DFT results

1. CaAl2O4 (calcium monoaluminate) (P21/m), point defect Br_O (site 3 of 4), on 1 of 16 sublattice sites: DFT-HSE06 calculated largest energy gap near the Fermi level 4.899 eV, calculated occupied-unoccupied gap 1.391 eV, net magnetic moment of the simulation cell (spin only) 1 μB, maximum atom-resolved spin moment 0.110 μB
2. HfCu3Cs2F12 (R-3m), point defect Cu_i^{0}, 36 atoms per supercell: HSE12s (remark: not the ground state) calculated occupied-unoccupied gap 0.000 eV, net magnetic moment of the simulation cell (spin only) 5 μB, maximum atom-resolved spin moment 0.879 μB
3. Al2S3 (dialuminum trisulfide), sheet: DFT-r2SCAN conduction band minimum below the vacuum level 3.6 eV
4. Al3Cu2Co (P3m1), (11-20) facet, 4.1 Å slab: vdW-DF-cx (remark: doubtful: it includes the strain energy of another functional's geometry) surface energy γ 1.9 J/m^2